Simulation summary

We ran rev-vdW-DF2 on the surface reaction SiH4_ads → SiH3_ads + H_ads on Ru(10-15) with 8.9 × 10¹⁴ cm⁻² of preadsorbed O (1.35 nm² surface supercell) (remark: the layer rearranges into a higher form than its reference, and a lower one may exist; the search may have missed a lower arrangement of the layer; the saddle is mainly another motion than the bond's breaking) and found that its length of the breaking Si-H bond in the transition state is 1.55 Å, its rigid-slab imaginary frequency at the first-order saddle point, given as a positive number is 62 cm⁻¹, its net Bader charge of the adsorbate at the transition state is 0.17 e and its ΔZPE‡ (forward) is 0.04 eV.